The band of the antisymmetric Si-C stretch of CH3 bonded to Si (mixed with the rock of CH3 bonded to Si; one mode per cell) at the reacting site after the step O-H* + SiMe3(NMe2) → O-SiMe3* + HNMe2 on α-quartz SiO2(10-10), vicinal silanol density 7.6 nm⁻² (slab model with a cell area of 1.3 nm²) was studied in r2SCAN+rVV10 (remark: the product may have lower forms), where its average length of the bonds undergoing the stretching vibration equals 1.853 Å and its longitudinal interatomic force constant (Cartesian IFC) of the bond equals 15.6 eV/Å².